DFT results

the reaction Mo(PhEt)2(g) + 32/3 O3(g) → Mo(s) + 16 CO2(g) + 10 H2(g), PhEt: ethylbenzene by optB88-vdW//rev-vdW-DF2 (remark: this method missed its lab check, putting depositions too far uphill) => electronic energy of reaction -77.18 eV, reaction Gibbs energy at 200 °C with all gaseous species at partial pressures of 1 bar -87.22 eV, reaction Gibbs energy at 300 °C with all gaseous species at partial pressures of 1 bar -89.04 eV, reaction Gibbs energy at 400 °C with all gaseous species at partial pressures of 1 bar -90.87 eV